Simulation summary

formula & symmetry & functional & remark & energy of mixing from LaNiO3 and CeNiO3 in the R-3c structure [meV/atom] \\
\hline
Ni$_{2}$CeLaO$_{6}$ & #155 & r²SCAN & doubtful: the cell and its end members may not have kept one structure & 79.22 \\